| Formula | Symmetry | Case | Functional | Theoretical E_gap [eV] |
|---|---|---|---|---|
| Pt2Sn3 | R-3c, rhombohedral | (10-11) face, t_film = 11.1 Å | HISS | 0.0 |